Simulation summary

Within r2SCAN, the 96 O atoms in low-density non-crystalline InGaZnO4 (mass density 5.24 g/cm³) (defect-free, quenched sample 6) (remark: such values missed their lab check; a learned potential made the glass) is found to have a mean size of the quadrupole coupling C_Q of ¹⁷O (over all) of 3.96 MHz, a mean size of the quadrupole coupling C_Q of ¹⁷O (over the 61 bonded to 3 metals) of 4.72 MHz and a mean size of the quadrupole coupling C_Q of ¹⁷O (over the 35 bonded to 4 metals) of 2.65 MHz.